Simulation summary

Zn2CdO3 [Cm, #8] by PBE => mass per unit volume 5.869 g/cm^3, ⟨dNN⟩ 2.027 Å, lattice constant a 12.51 Å, b-axis length 3.377 Å, c 8.088 Å, β (conventional cell) 105.3 degrees